Calculations on HfTiO4 (space group C2/m, no. 12) with PBE+U yield a calculated min. direct gap of 3.462 eV.
With HSE06@PBE, we obtain for the (110) surface of zinc-blende SiGe (space group F-43m) (9.8 Å film, hydrogen-capped) a calculated min. direct gap of 1.669 eV.
With PBE0@PBE, we obtain for sylvite (KCl) a calculated min. direct gap of 7.370 eV. In the lab, it shows a band gap of 8.7 eV.
With DFT-PBEsol, we obtain for a (100)-oriented Si2CGe surface (space group Pmn21, no. 31) (8.4 Å thick film) a calculated min. direct gap of 0.487 eV.